DFT results

[Boltzmann equation in r2SCAN+U, with Ga's mass set to 114.8] hexagonal Cu3In2GaO6 [P6_3/mcm, #193], temperature: 300, grain: 50, mass of: Ga, mass: 114.8: directionally averaged κL (300 K, 50 nm grains, r²SCAN+U phonon BTE, one element's mass modified) = 6.62 W m-1 K-1
[Boltzmann equation in r2SCAN+U, with Hf's mass set to 47.9] HfW3O8 [P3m1], temperature: 300, grain: 50, mass of: Hf, mass: 47.9: directionally averaged κL (300 K, 50 nm grains, r²SCAN+U phonon BTE, one element's mass modified) = 6.43 W m-1 K-1